Computed values

We ran r2SCAN on an O atom (neighbours Ga at 1.85 Å (which has 4 O), Zn at 1.97 Å (5 O), In at 2.12 Å (5 O)) in InGaZnO4 in the amorphous phase (quenched sample no. 3, free of defects) (remark: not checked against measurements; a learned potential made the glass) and found that its initial-state contribution to the O 1s binding energy shift from the average over O atoms in the defect-free film is 0.03 eV.